First-principles data

compound, symmetry, case, functional, remark, result
o-HfO₂, "Pca2₁, #29", "Ta-for-Hf substitution (Ta_{Hf}), spin magnetic moments of 1 and 0 μB in charge states -4 and -5, respectively", r²SCAN, an unsure charge correction; such values missed their lab check, PL band width W(0 K) for hole capture by the -5 state 0.44 eV
gas-phase reaction PH2(OH) → PH2 + OH, -, -, a collision-limit estimate on PBE0-D3(BJ), not checked against measurements, upper limit of log10 k∞ (k∞ in s⁻¹) at 200 °C -22.0; upper limit of log10 k∞ (k∞ in s⁻¹) at 300 °C -15.1; upper limit of log10 k∞ (k∞ in s⁻¹) at 400 °C -10.2
ZrF₄(100) in the β phase, -, "reaction Zr* + 4 F* + Hacac(g) → Zr vacancy + ZrF3(acac)(g) + HF(g) at a top Zr atom (originally bonded to 6 F), periodic surface cell, 1.54 nm² in area", ωB97M-V//r²SCAN+rVV10, r2SCAN+rVV10 missed its lab check on which materials etch, "overall reaction energy, normalized per atom removed 3.19 eV"
gaseous Mo(OMe)3⁻, -, "triplet, anion of: trimethoxomolybdenum", ωB97X-D3(BJ), -, zero-point energy 3.339 eV